Computed values

crystal; space group; system; theory; result; experiment
Sr2SnNbO6; P4/mmm, #123; -; DFT-r2SCAN; "D_calc 5.976 g cm⁻³; avg. NN distance rNN 2.195 Å; cell parameter a 4.052 Å; cell parameter along the c axis 8.173 Å; mean Sn-site bond distance (CN = 6) 2.035 Å"; -
CaF2-type nickel disilicide; -; uniaxial strain ε = -2.4% along [001]; DFT-PBE; "D_calc 4.750 g cm⁻³; avg. NN distance rNN 2.354 Å; distance from nickel to the closest atom in its first coordination shell 2.354 Å; maximum distance from Ni to its first-shell neighbors 2.354 Å; average strain perpendicular to the loading direction 1.012 %"; unstrained NiSi2 (Fm-3m): density 4.83 g/cm³
AlB3P4; Imm2, #44; -; PBE+D3(BJ); "D_calc 2.267 g cm⁻³; avg. NN distance rNN 1.910 Å; cell parameter a 3.336 Å; lattice parameter b 13.47 Å; cell parameter along the c axis 5.977 Å; mean first-shell distance at the P site 1.911 Å"; -
cubic SrTiO3; Pm-3m; -; DFT-PBEsol; "D_calc 5.166 g cm⁻³; avg. NN distance rNN 2.108 Å; cell parameter a 3.893 Å; mean Sr-site bond distance (CN = 12) 2.752 Å"; density 5.13 g/cm³ (synthetic), a = 3.905 Å (perovskite, 298 K)
Ni4N; Pm-3m; -; DFT-PBE; "D_calc 7.960 g cm⁻³; avg. NN distance rNN 2.020 Å; cell parameter a 3.730 Å; shortest Ni nearest-neighbor distance 1.865 Å"; a = 3.72 Å (cubic, Fe4N type)
KYHf2O6; Amm2, #38; -; DFT-PBEsol; "D_calc 7.012 g cm⁻³; avg. NN distance rNN 2.134 Å; cell parameter a 8.214 Å; lattice parameter b 5.709 Å; cell parameter along the c axis 5.868 Å; mean Y-site bond distance (CN = 11) 2.745 Å"; -
ordered NbMoSe1.5Te2.5; P3m1, #156; -; rev-vdW-DF2; "D_calc 7.192 g cm⁻³; avg. NN distance rNN 2.689 Å; cell parameter a 3.513 Å; cell parameter along the c axis 27.06 Å; mean Nb-site bond distance (CN = 6) 2.702 Å"; -
AlTaO4; Cmmm; -; DFT-PBE; "D_calc 7.084 g cm⁻³; avg. NN distance rNN 1.961 Å; cell parameter a 6.440 Å; lattice parameter b 6.589 Å; cell parameter along the c axis 3.004 Å; mean Al-site bond distance (CN = 6) 1.953 Å"; AlTaO4 (alumotantite, Pbcn): density 7.47 g/cm³